Computed values

formula & space group & system & theory & remark & hole mass (harmonic mean over directions) [m_e] & experiment \\
\hline
CdPb2SeTe2 & P3m1 & - & PBEsol & - & 0.512 & - \\
Zr₂BaSrO₆ & P4/mmm & under +6.75% shear between [001] and [100] & PBEsol & doubtful & 1.191 & - \\
KH2PO3S & Cm & +1% biaxial strain in the (010) plane, other dimensions held & LDA & doubtful & 7.538 & - \\
TiHfPb₂O₆ & P4/mmm & under 6 GPa & PBEsol & - & 0.406 & - \\
Al₃Sc₄N₇ & C2/m & - & r2SCAN & - & 0.444 & - \\
ZnSnTe₂ & - & two-dimensional structure & LAK & - & 0.208 & - \\
indium monophosphide (InP) & - & +1.5% [110] uniaxial strain & RPBE & - & 0.118 & unstrained InP (zincblende, F-43m): hole mass 0.6 m_e \\
SnSi₄C₅ & R3m & (0001)-plane biaxial strain: +1% & PBE+D3 & - & 0.616 & - \\